DFT results

According to PBEsol, Bi-site Sr (site 2 of 2) in rhombohedral BiBaO3 (1 in 8) has a ΔE_sub of -2.9 eV.
At the rev-vdW-DF2 level, V substituting for Ti in Ti2Rh4Ni2B in I4/mmm (1 in 8) (remark: doubtful: it includes the strain energy of another functional's geometry) shows a ΔE_sub of 1.5 eV.
According to PBEsol, Se-site As (next to 6 Pb) in Pb5MgSSe5 in P2/m (1 in 10) has a ΔE_sub of 1.4 eV.
According to r²SCAN+SOC, Sn-site Sb (site 2 of 3) in Sn4Cu3PdLa2 in C222 (1 in 12) has a ΔE_sub of -0.1 eV.
At the BEEF-vdW level, Si-site Al (site 1 of 4) in MoWSi4C6 in P3m1 (1 in 16) (remark: doubtful: it includes the strain energy of another functional's geometry) shows a ΔE_sub of 0.4 eV.
According to MACE-MPA-0 (machine-learned potential), Sn-site Al in Bi2SnPd6 in Cm (1 in 4) has a ΔE_sub of -0.5 eV.
According to SG4, Ba-site La in MgBaB2O5 in C2 (1 in 6) has a ΔE_sub of 1.5 eV.
According to BEEF-vdW, P-site C (site 2 of 2) in La4P3Sb in Pmmm (1 in 12) (remark: doubtful: it includes the strain energy of another functional's geometry) has a ΔE_sub of 4.7 eV.